Computed values

Ni2NdSi2(105) slab in I4/mmm, NSP calculation by DFT-PBEsol => work function 3.75 eV
Sc6Au5 in Immm, (001) surface by DFT-r2SCAN => work function 3.05 eV
RuReB2(11-24) slab in P-6m2 by DFT-r2SCAN => work function 4.31 eV
IrRhSe3(010) slab in Pca21 by r²SCAN+rVV10 => work function 4.88 eV
PtP2(01-12) slab in R-3m by r²SCAN+D4 => work function 5.26 eV
Be3Ni2Si(01-12) slab in P-3m1, NSP calculation by DFT-PBEsol => work function 5.04 eV
Sc2OS(10-12) slab in P63/mmc by r²SCAN+rVV10 => work function 3.09 eV
LiTe3(100) slab in Im-3m by r²SCAN+rVV10 => work function 4.78 eV
Tc3Ge(11-20) slab in P63/mmc by DFT-r2SCAN => work function 4.29 eV
NbTi5C6(10-1) slab in C2/m by DFT-r2SCAN => work function 4.20 eV
Ta2Nb6B in Cmcm, (151) surface by DFT-r2SCAN => work function 4.28 eV
TiScB4(11-24) slab in P6/mmm by DFT-r2SCAN => work function 3.94 eV